Simulation summary

barium platinum gallium oxide (Ba<sub>5</sub>Pt<sub>2</sub>Ga<sub>2</sub>O<sub>5</sub>) (space group #129) / r2SCAN meta-GGA / shear modulus: 32 GPa / Young's modulus: 86 GPa
Co<sub>2</sub>VGa intermetallic (space group #225) / r2SCAN meta-GGA / shear modulus: 108 GPa / Young's modulus: 276 GPa